First-principles data

When a metal with a share of the trapped electrons at an O vacancy (charge 0) in InGaZnO4 (amorphous) is calculated with LAK on r2SCAN geometries (remark: such values missed their lab check, which had only other elements; a learned potential made the glass; some sites may ionize in a larger cell; some sites include a lasting rearrangement of the glass), the average magnitude of C_Q = e²qQ/h for ¹¹⁵In over the 8 sites with In–O coordination number 5 is 209 MHz.